crystal, system, functional, remark, result
clean CoSi2(111) with the surface stacking sequence Si/Co/Si, "surface Si atom (bonded to 3 Co and 2 Si, and to C of the adsorbate; 0.1 Å above the adsorbate-free surface's top heavy atom; one of 2 alike) beside intact adsorbed CpH, 0.91 nm⁻² coverage", PBEsol ΔSCF on r2SCAN+rVV10 geometries, "its lab check passed, but had no case like this", Si 2p3/2 core-electron binding energy (CEBE) from E_F on a scale anchored to one measured line 99.32 eV; Si 2p3/2 chemical shift referenced to the substrate's own Si 2p3/2 line -0.25 eV
"bare Si(100), with buckled dimers (p(2×2))", "surface Si atom (bonded to 3 Si, and to N of the adsorbate; 0.5 Å below the adsorbate-free surface's top heavy atom) beside intact adsorbed MeNH2, coverage 0.85 per nm²", r2SCAN ΔSCF on r2SCAN+rVV10 geometries, -, "Si 2p3/2 binding energy (referenced to the vacuum level of the adsorbate-free surface, calibrated to one measured line) 104.98 eV; Si 2p3/2 chemical shift referenced to the substrate's own Si 2p3/2 line 0.74 eV; initial-state contribution to the Si 2p3/2 core-level shift relative to the substrate peak 0.58 eV; Si 2p3/2 core-level shift from the substrate line (final-state part only) 0.16 eV"